Within r2SCAN+rVV10, C8H24AsInSi2 in P-1, No. 2 is found to have a distance between the nearest carbon and hydrogen atoms of 1.09 Å, a distance between the nearest silicon and carbon atoms of 1.87 Å, a distance between the nearest indium and carbon atoms of 2.18 Å and a distance between the nearest silicon and arsenic atoms of 2.34 Å.

Within DFT-r2SCAN, Sr2PtZn in P2_1/m, No. 11 is found to have a distance between the nearest platinum and zinc atoms of 2.57 Å and a distance between the nearest strontium and zinc atoms of 3.17 Å.

Hf6Fe2N in P2_1/c, No. 14 was studied in DFT-r2SCAN, where its distance between the nearest hafnium and nitrogen atoms equals 2.21 Å and its distance between the nearest hafnium and iron atoms equals 2.48 Å.

Fe4Te3Se in C2, No. 5 was studied in r2SCAN+rVV10, where its distance between the nearest iron and selenium atoms equals 2.43 Å and its distance between the nearest iron and tellurium atoms equals 2.60 Å.

Heusler MgNi2In was studied in DFT-r2SCAN, where its distance between the nearest magnesium and nickel atoms equals 2.65 Å and its distance between the nearest nickel and indium atoms equals 2.65 Å.

CaMg(HAsO4)2·2H2O in P-1 was studied in r2SCAN+rVV10, where its distance between the nearest hydrogen and oxygen atoms equals 0.97 Å, its distance between the nearest arsenic and oxygen atoms equals 1.67 Å, its distance between the nearest magnesium and oxygen atoms equals 2.05 Å and its distance between the nearest calcium and oxygen atoms equals 2.30 Å.

C19H14BrNO5 in P2_1, No. 4 was studied in r2SCAN+rVV10, where its distance between the nearest carbon and hydrogen atoms equals 1.08 Å, its distance between the nearest carbon and oxygen atoms equals 1.21 Å, its distance between the nearest oxygen and nitrogen atoms equals 1.22 Å, its C–C nearest-neighbor distance equals 1.38 Å and its distance between the nearest carbon and bromine atoms equals 1.90 Å.

Within DFT-r2SCAN, SrPtAu2In in Imm2, No. 44 is found to have a distance between the nearest platinum and gold atoms of 2.65 Å, a distance between the nearest platinum and indium atoms of 2.75 Å and a distance between the nearest strontium and platinum atoms of 3.24 Å.

Sc10C3Bi4 in I4/mmm, No. 139 was studied in DFT-r2SCAN, where its distance between the nearest scandium and carbon atoms equals 2.22 Å and its distance between the nearest scandium and bismuth atoms equals 3.09 Å.

Within r2SCAN+rVV10, Cs2PaUSe4 in P2/m, No. 10 is found to have a distance between the nearest protactinium and selenium atoms of 2.91 Å, a distance between the nearest uranium and selenium atoms of 2.95 Å and a distance between the nearest cesium and selenium atoms of 3.55 Å.

Within DFT-r2SCAN, Li2UGeSe4 in P2/m is found to have a distance between the nearest uranium and selenium atoms of 2.78 Å, a distance between the nearest germanium and selenium atoms of 2.82 Å and a distance between the nearest lithium and selenium atoms of 2.83 Å.

Sr2InPuO6 in P21/c was studied in r2SCAN+U, where its distance between the nearest plutonium and oxygen atoms equals 2.14 Å, its distance between the nearest indium and oxygen atoms equals 2.17 Å and its distance between the nearest strontium and oxygen atoms equals 2.51 Å.

Within r2SCAN+U, Mn4O7F in P2_1, No. 4 is found to have a distance between the nearest manganese and oxygen atoms of 1.84 Å and a distance between the nearest manganese and fluorine atoms of 1.98 Å.

Ca3Sn4 in Immm, No. 71 was studied in DFT-r2SCAN, where its Sn–Sn nearest-neighbor distance equals 2.88 Å and its distance between the nearest calcium and tin atoms equals 3.22 Å.

CaVSb2O8 in Cmmm, No. 65 was studied in r2SCAN+U, where its distance between the nearest vanadium and oxygen atoms equals 1.89 Å, its distance between the nearest antimony and oxygen atoms equals 1.95 Å and its distance between the nearest calcium and oxygen atoms equals 2.23 Å.

Ni9CuGe2 in P4/mmm, No. 123 was studied in DFT-r2SCAN, where its distance between the nearest nickel and germanium atoms equals 2.47 Å, its distance between the nearest nickel and copper atoms equals 2.48 Å and its Ni–Ni nearest-neighbor distance equals 2.48 Å.